Computed values

tetragonal ordered Ta0.6Nb0.4 (I4/mmm, no. 139) / DFT (PBEsol) / density of electronic states g(E) within roughly 0.4 eV on either side of the Fermi level: 1.358 states/eV per atom